Computed values

With r²SCAN+rVV10, we obtain for PdSeO3 (C2/m) a mean force-constant self-term for Pd of 332 N/m, a mean force-constant self-term for Se of 496 N/m and a mean force-constant self-term for O of 248 N/m. With r²SCAN+U, we obtain for CaMnSbO6 (P-31c, no. 163) a √⟨u_c²⟩ of O at 298 K of 0.101 angstrom and a root-mean-square displacement of oxygen perpendicular to the c axis at 298 K of 0.088 angstrom. Calculations on CeOs4B4 (P42/n) (at 600 K) with r2SCAN meta-GGA yield a lattice thermal conductivity of 7.6 W/m·K, an isotope-pure lattice thermal conductivity (LTC) of 7.7 W/m·K, a lattice thermal conductivity at a grain size of 100 nm of 5.1 W/m·K, a lattice contribution to the thermal diffusivity of 2.5 mm²/s, a CV per unit volume of 3.03 MJ/(m³ K) and a heat-capacity-weighted anharmonic phonon linewidth as a percentage of frequency of 2.0. Calculations on mobile electrons in NaCuTe (P4/nmm, no. 129) with r²SCAN + spin-orbit coupling yield a Seebeck coefficient α for a doping density of 1e+18/cm³ at 300 K of -245 uV/K, a Seebeck coefficient α for a doping density of 1e+19/cm³ at 300 K of -89 uV/K and a Seebeck coefficient α for a doping density of 1e+20/cm³ at 300 K of -57 uV/K.